Calculated properties

α-quartz silicon dioxide (P3₂21, No. 154), Si-site C next to O-site S (CSi–SO), charge +1, spin 1/2, about C1 symmetry, nucleus: S with 1 Si at 2.09 Å, part of the defect and with the most spin
functional: PBEsol on HSE06 geometries
remark: the isotropic part lacks core polarization
isotropic ³³S hyperfine coupling a: 10.0 MHz
axial ³³S hyperfine coupling b (A∥ = a + 2b): 79.0 MHz

ZnO (zinc(II) oxide), Zn-site Ag next to O-site S (AgZn–SO), charge 0, spin 1/2, about C3v symmetry, nucleus: S with 3 Zn at 2.27 Å and 1 Ag at 2.32 Å, part of the defect, 2.32 Å from the atom with the most spin
functional: DD-PBE0 on HSE06 geometries
remark: the isotropic part lacks core polarization
isotropic ³³S hyperfine coupling a: 45.8 MHz
axial ³³S hyperfine coupling b (A∥ = a + 2b): 33.0 MHz

GaN (gallium(III) nitride), Ga-site Li next to N-site S (LiGa–SN), charge +1, spin 1, about Cs symmetry, nucleus: S with 3 Ga at 2.26 to 2.29 Å and 1 Li at 2.29 Å, part of the defect, 3.13 Å from the atom with the most spin
functional: r²SCAN on HSE06 geometries
remark: the isotropic part lacks core polarization
isotropic ³³S hyperfine coupling a: 16.5 MHz
axial ³³S hyperfine coupling b (A∥ = a + 2b): 3.05 MHz

GaAs (gallium(III) arsenide), As-site S next to a H interstitial defect (S_As–Hᵢ), charge +1, spin 1/2, about C3v symmetry, nucleus: S with 1 H at 1.60 Å and 3 Ga at 2.45 Å, part of the defect and with the most spin
functional: HSE
remark: this charge is never the stable one; the isotropic part lacks core polarization
isotropic ³³S hyperfine coupling a: 85.1 MHz
axial ³³S hyperfine coupling b (A∥ = a + 2b): 32.8 MHz

AlN (aluminum nitride), Al-site Hf next to N-site S (HfAl–SN), charge +1, spin 1/2, about Cs symmetry, nucleus: S with 3 Al at 2.21 Å and 1 Hf at 2.41 Å, part of the defect, 2.41 Å from the atom with the most spin
functional: PBEsol on HSE06 geometries
remark: the isotropic part lacks core polarization
isotropic ³³S hyperfine coupling a: -9.14 MHz
axial ³³S hyperfine coupling b (A∥ = a + 2b): -0.64 MHz

monoclinic HfO2 (P21/c), S on O's site next to a vacancy of O, charge +1, spin 1/2, on the O site with 3 Hf at a mean 2.08 Å and the O site with 3 Hf at a mean 2.08 Å, about C1 symmetry, nucleus: S with 4 Hf at 2.37 to 2.94 Å, part of the defect, 3.82 Å from the atom with the most spin
functional: PBEsol on HSE06 geometries
remark: the isotropic part lacks core polarization
isotropic ³³S hyperfine coupling a: 30.2 MHz
axial ³³S hyperfine coupling b (A∥ = a + 2b): 2.99 MHz

4H-silicon carbide, C-site S next to a missing Si atom (SC–VSi), 4H polytype, charge -1, spin 1/2, on the hexagonal site of C and the quasi-cubic site of Si, about C1 symmetry, nucleus: S with 3 Si at 2.16 to 2.18 Å, part of the defect, 3.02 Å from the atom with the most spin
functional: r²SCAN on HSE06 geometries
remark: the isotropic part lacks core polarization
isotropic ³³S hyperfine coupling a: 8.24 MHz
axial ³³S hyperfine coupling b (A∥ = a + 2b): 1.58 MHz